Simulation summary

Compound; Space group; System; Functional; Remark; Result
c-C(O)CCHCH2CCHCHCH2/Rh(211); -; -; r2SCAN+rVV10//rev-vdW-DF2; "the same calculation in rev-vdW-DF2 missed its lab check; the slab's lower magnetic state isn't used"; ΔEf (vs. H2O(g), CH4(g), H2(g)) 8.64 eV
B19 IrMo; -; -; PBEsol; not checked against measurements; "specific Sharvin conductance, (111) plane 1.16 ×10¹⁵ S/m²; mean ballistic G/A, averaged over all planes 1.11 ×10¹⁵ S/m²"
monoclinic HfO2; -; C_O–H_i, q = +1, 3-fold coordinated O site, host O–Hf bond lengths 2.04–2.14 Å; r2SCAN; such values missed their lab check; "initial-state O 1s core-level binding energy shift relative to the pristine crystal for an atom 3.1 Å from the defect center 0.17 eV; initial-state O 1s core-level binding energy shift relative to the pristine crystal for an atom 3.3 Å from the defect center 0.21 eV; initial-state O 1s core-level binding energy shift relative to the pristine crystal for an atom 4.2 Å from the defect center 0.36 eV; initial-state O 1s core-level binding energy shift relative to the pristine crystal for an atom 4.7 Å from the defect center 0.40 eV; initial-state O 1s core-level binding energy shift relative to the pristine crystal for an atom 5.0 Å from the defect center 0.33 eV"
Al3Cu2; P-3m1; Cl_i center; r2SCAN + defect scattering theory; "not checked against measurements; another form has nearly the same energy"; "direction-averaged residual resistivity per atomic percent in the dilute limit 16.0 μΩ cm per at.%; Δρ0,a/c in the dilute limit 14.0 μΩ cm per at.%; dilute-limit defect resistivity per at.% for current along c 20.0 μΩ cm per at.%"
Cu-for-Hf substitution in a freestanding 1T-phase HfS2 monolayer; -; -; rev-vdW-DF2; not checked against measurements; formation energy when neutral (from fcc Cu and hcp Hf) 6.51 eV
SiO2/Si(110) stack; -; "Si dangling bond (backed by three Si, a centre of the Pb family) (charge +1; 1.3 Å into the Si from the interface; nearest its centre are Si at 0.0 Å, Si at 2.3 Å and Si at 2.3 Å) in a stack"; PBEsol on HSE06 geometries; "atoms' shifts narrowly missed their lab check; one small model of the interface"; "initial-state contribution to the defect-induced Si 2p binding-energy shift of an atom 0.0 Å from the defect's center 1.16 eV; mean defect-induced chemical shift of the silicon 2p binding energy (initial state, 2 atoms, lower-valued of 2 environments at 2.3 Å from the defect centre) 0.54 eV; initial-state Si 2p core-electron binding energy shift (ΔCEBE) induced by the defect on one atom lying 2.3 Å from its centre, the higher in value of 2 classes at that radius 0.58 eV; initial-state contribution to the defect-induced O 1s binding-energy shift of an atom 3.3 Å from the defect's center 0.45 eV; initial-state contribution to the defect-induced O 1s binding-energy shift of an atom 3.4 Å from the defect's center 0.45 eV; initial-state contribution to the defect-induced Si 2p binding-energy shift of an atom 3.4 Å from the defect's center 0.49 eV"
O interstitial in amorphous In-Ga-Zn-O (In:Ga:Zn = 2:1:3); -; charge -1, with O bonded to Zn at 1.89 Å, Ga at 2.22 Å, In at 2.28 Å; r2SCAN; a learned potential made the glass; Bader charge on that O atom -0.94 e
gas-phase reaction Li(iPrCp) → Li + iPrCp; -; -; PBE0-D3(BJ); not checked against measurements; "bond dissociation energy at 298 K (as an enthalpy) 332.6 kJ mol⁻¹; reaction entropy ΔSr (298 K, 1 bar) 136 J/(mol K)"
amorphous In-Ga-Zn oxide (In:Ga:Zn = 4:1:1); -; "In atom (bonded to 6 O; 3.99 Å from the defect) at an O vacancy holding two H (charge 0; as two H on metals; the missing O was bonded to 3 In and 1 Zn; nearest metals In at 2.1 Å, In at 2.1 Å, In at 2.1 Å, In at 3.3 Å and In at 3.8 Å)"; HSE06 on r2SCAN geometries; "such values missed their lab check, which had only other elements; a learned potential made the glass; includes a lasting rearrangement of the glass"; ¹¹⁵In NQCC (C_Q) -195 MHz
F-atom loss on electron ionization of gaseous SiF2(OH)2 (products: SiF(OH)2⁺ + F + 2 e⁻); -; -; CCSD(T)//ωB97X-D3(BJ); not checked against measurements; reaction threshold energy from thermochemistry at 0 K 14.52 eV
gaseous AsH2(SiH3)⁺; -; doublet, cation of: (silyl)arsine; ωB97X-D3(BJ); -; "center-to-ligand As-H separation 1.495 angstrom; r(As-Si) 2.400 angstrom; ∠H–As–H 106 deg; H–As–Si valence angle 118 deg"
Mo; Im-3m; freestanding 0.63 nm thick membrane with (100) surface orientation, made, 4-atomic-layer slab, ordered F adsorption on the top side at a coverage of 10.1 × 10¹⁴ atoms/cm²; PBEsol on rescaled r2SCAN geometries; this method missed its lab check on elements' work functions; average work function of the top and bottom surfaces 4.68 eV
4H-CSi; -; O_C–O_C, 4H polytype, charge +1, spin 1/2, on the hexagonal site of C and the hexagonal site of C, about C1 symmetry, nucleus: Si with 3 C at 1.87 to 1.88 Å, with the most spin; r2SCAN on HSE06 geometries; "this charge is never the stable one; the isotropic part lacks core polarization"; "²⁹Si Fermi contact term -375 MHz; anisotropic ²⁹Si hyperfine constant b (A∥ = a + 2b) -48.0 MHz"
the gas-phase dissociative ionization e⁻ + Ru(Me-amd)2(CO)2 → Ru(Me-amd)2(CO) + CO⁺ + 2 e⁻; -; Me-amd: N,N'-dimethylacetamidinato; B2GP-PLYP-D3(BJ)//ωB97X-D3(BJ); not checked against measurements; reaction threshold energy from thermochemistry at 0 K 15.98 eV
Pca2₁ ZrO2 with 6.25% Gd on cation sites, compensated by vacancies on 1.56% of O sites; -; (001) layer biaxially strained by 0%, one Zr30Gd2O63 quasirandom cell, no configurational averaging; LDA; not checked against measurements; "a-axis lattice parameter 5.216 angstrom; cell length b 5.043 angstrom; c-axis length 5.074 angstrom"
gaseous B(vinyl)Cl2; -; name: dichloro(vinyl)borane; ωB97M-V//ωB97X-D3(BJ); -; "C 2p character of the orbital vacated on vertical ionization 84 %; Cl 3p character of the orbital vacated on vertical ionization 12 %; hole-orbital RMS radius (vertical ionisation) 1.6 angstrom"